Calculated properties

* orthorhombic Ba4Sb4Se11 [No. 58]: r²SCAN+rVV10 average Bader charge of Ba 1.48 e, average Bader charge of Sb 0.93 e, average Bader charge of Se -0.88 e
* orthorhombic La2TiNbN5 [No. 36]: r²SCAN shifted to the HSE06 gap computed absorption edge offset above E_g 0.43 eV, photon energy hν at the 10 per micron onset of direct absorption 2.55 eV, α at 589 nm (direct transitions only) 5.1 per μm, photovoltaic efficiency limit of a 0.5 μm film from direct optical transitions 20.3 %